DFT results

Task: estimate the PBEsol result for MgZr2Mo (P4/mmm) (+2.25% uniaxial strain along [001]).
Answer: volume 20 Å³/atom

Q: What does PET-OMat-S (machine-learned potential) give for Sr2Au2InGa5 (C2) (constrained to the Sr2Zn2InGa5 lattice)?
A: The bulk modulus is 59 GPa.

Q: What does PBEsol give for InTiPt6 (P4/mmm)?
A: The formation energy is -0.7 eV/atom.

Q: What does PBEsol give for CoPt3 (P4/nmm)?
A: The elastic constant C13 is 224.1 GPa, the elastic constant C33 is 336.4 GPa, the elastic constant C44 is 83.57 GPa, the largest spin moment on one atom is 1.857 μB, the Poisson's ratio (Hill average) is 0.363 and the longitudinal speed of sound in a polycrystal is 4.457 km/s.
As measured, CoPt3 (Cu3Au type, Pm-3m) has an ordered moment of 1.64 μB (for Co, atomically ordered).

Q: What does PBEsol give for WTeO6 (Cmmm)?
A: The calculated band gap is 1.1 eV.

Task: estimate the PBEsol result for Pt4CoNiCu8 (P2/m).
Answer: volume 13 Å³/atom

Task: estimate the PET-OMat-S+D3(BJ) (machine-learned potential) result for Ba2MgF6 (I4/mmm) (applied [001]–[100] shear of +2.25%).
Answer: energy relative to the unstrained cell 0.845 meV/atom and shear stress 0.796 GPa

Task: estimate the r2SCAN result for Au3TaSe4 (Ima2).
Answer: formation energy -0.2 eV/atom

Q: What does PET-OMat-S (machine-learned potential) give for CoIrNi4Zn2C2 (I4/mmm) (remark: without LO-TO splitting)?
A: The highest zone-center phonon frequency is 844 cm-1.

Task: estimate the rev-vdW-DF2 result for Zn4SbP3Cl4 (Cm).
Answer: volume 24 Å³/atom

Q: What does HSE06 give for Sc2CuIn3 (P3m1) (remark: without LO-TO splitting)?
A: The highest zone-center phonon frequency is 228 cm-1.

Q: What does DD-RSH-CAM give for ZrS2O6 (P-3m1)?
A: The calculated band gap is 6.7 eV.